Relaxed structures from a DFT study of cleavage through a sheet of interstitial H in the (111) plane of C (Fd-3m); 9.12 H per nm² or 1 per 2 primitive cells of the plane, neutral cell, cut between atomic planes 1.54 Å apart

They can include metastable forms, forms that only their symmetry keeps from distorting, and reference structures, such as a clean host or a free molecule. Many lattices were held, and may come from another functional. Learned potentials proposed many of the starting structures, and made any amorphous part.

A slab (20 C atoms, net moment 4 μB), relaxed in r2SCAN with the first 4 atoms held:
20
Lattice="2.5162 0 0 0 4.3582 0 0 0 21.2" pbc="T T F"
C 0 1.453 10.359
C 1.258 3.632 10.359
C 0 0 10.873
C 1.258 2.179 10.873
C 0 0 6.32
C 1.258 2.179 6.32
C 1.258 0.726 6.678
C 0 2.905 6.678
C 1.258 0.726 8.314
C 0 2.905 8.314
C 0 1.453 8.809
C 1.258 3.632 8.809
C 0 0 12.422
C 1.258 2.179 12.422
C 1.258 0.726 12.918
C 0 2.905 12.918
C 1.258 0.726 14.553
C 0 2.905 14.553
C 0 1.453 14.912
C 1.258 3.632 14.912

A slab (20 C atoms), relaxed in r2SCAN with the first 4 atoms held:
20
Lattice="2.5162 0 0 0 4.3582 0 0 0 21.2" pbc="T T F"
C 0 1.452 10.359
C 1.258 3.631 10.359
C 0 0 10.873
C 1.258 2.179 10.873
C 1.258 0.01 6.059
C 0 3.671 6.054
C 1.259 1.384 6.766
C 0.001 2.299 6.757
C 1.258 0.798 8.308
C 0 2.848 8.279
C 1.258 3.628 8.719
C 0 1.456 8.877
C 0 4.355 12.354
C 1.257 2.182 12.513
C 1.26 0.654 12.924
C 2.514 2.962 12.953
C 1.254 0.071 14.466
C 0.001 3.514 14.476
C 1.239 1.446 15.169
C 0.016 2.141 15.171

A slab (20 C and 1 H atoms, net moment 1 μB), relaxed in r2SCAN with the first 4 atoms held:
21
Lattice="2.5162 0 0 0 4.3582 0 0 0 21.2" pbc="T T F"
C 0 1.453 10.359
C 1.258 3.632 10.359
C 0 0 10.873
C 1.258 2.179 10.873
H 0 0.014 5.144
C 0 0.005 6.241
C 1.258 2.174 6.354
C 1.258 0.728 6.734
C 0 2.903 6.719
C 1.258 0.723 8.303
C 0 2.909 8.312
C 0 1.453 8.811
C 1.258 3.631 8.816
C 0 4.357 12.354
C 1.258 2.182 12.513
C 1.258 0.655 12.925
C 0 2.963 12.952
C 1.258 0.069 14.466
C 0 3.512 14.475
C 1.258 1.443 15.173
C 0 2.14 15.178

A periodic cell of the crystal with a sheet of the guest (C20H), relaxed in r2SCAN with its height free:
{"group": "C2/m", "cell": {"a": 21.569, "b": 2.516, "c": 4.358, "beta": 93.86}, "sites": [["C", "4i", 0.0408, 0, 0.0192], ["C", "4i", 0.0561, 0.5, 0.5266], ["C", "4i", 0.0679, 0.5, 0.1913], ["C", "4i", 0.0713, 0, 0.6984], ["C", "4i", 0.1417, 0.5, 0.2105], ["C", "4i", 0.1436, 0, 0.7209], ["C", "4i", 0.1654, 0, 0.3889], ["C", "4i", 0.1672, 0.5, 0.8911], ["C", "4i", 0.2379, 0, 0.4124], ["C", "4i", 0.2383, 0.5, 0.9133], ["H", "2d", 0, 0.5, 0.5]]}

A periodic cell of the crystal with a sheet of the guest (20 C and 1 H atoms, net moment 0.9 μB), relaxed in r2SCAN with its height free:
21
Lattice="2.5162 0 0 0 4.3582 0 -1.2581 -0.7264 10.3881" pbc="T T T"
C 0 -0.019 0.83
C 1.258 2.193 0.801
C 1.258 0.723 1.336
C 0 2.902 1.325
C 1.258 0.727 2.89
C 0 2.902 2.877
C 0 1.452 3.398
C 1.258 3.63 3.392
C 0 1.455 4.938
C 1.258 3.632 4.936
C 0 0.002 5.451
C 1.258 2.181 5.45
C 0 0.003 6.995
C 1.258 2.183 6.989
C 1.258 0.734 7.506
C 0 2.905 7.507
C 1.258 0.753 9.043
C 0 2.889 9.042
C 0 1.466 9.585
C 1.258 3.636 9.595
H 0 -0.032 10.123

A periodic cell of the crystal with a sheet of the guest (C20H, net moment 1 μB), relaxed in r2SCAN with its height free:
{"group": "C2/m", "cell": {"a": 21.59, "b": 2.516, "c": 4.358, "beta": 93.86}, "sites": [["C", "4i", 0.0412, 0, 0.0142], ["C", "4i", 0.0558, 0.5, 0.5174], ["C", "4i", 0.0681, 0.5, 0.1849], ["C", "4i", 0.0718, 0, 0.6932], ["C", "4i", 0.1419, 0.5, 0.2084], ["C", "4i", 0.1436, 0, 0.7197], ["C", "4i", 0.1655, 0, 0.3875], ["C", "4i", 0.1673, 0.5, 0.8896], ["C", "4i", 0.2379, 0, 0.4123], ["C", "4i", 0.2383, 0.5, 0.9131], ["H", "2d", 0, 0.5, 0.5]]}

A slab (20 C and 1 H atoms, net moment 1 μB), relaxed in r2SCAN with the first 4 atoms held:
21
Lattice="2.5162 0 0 0 4.3582 0 0 0 21.2" pbc="T T F"
C 0 1.453 10.359
C 1.258 3.632 10.359
C 0 0 10.873
C 1.258 2.179 10.873
C 1.258 0.01 6.058
C 0 3.671 6.053
C 1.258 1.384 6.766
C 0 2.299 6.757
C 1.258 0.798 8.306
C 0 2.848 8.28
C 1.258 3.629 8.718
C 0 1.454 8.877
C 1.258 2.181 12.42
C 0 4.357 12.417
C 1.258 0.724 12.918
C 0 2.909 12.93
C 1.258 0.73 14.512
C 0 2.905 14.498
C 0 1.458 14.879
C 1.258 3.628 14.991
H 1.258 3.621 16.088
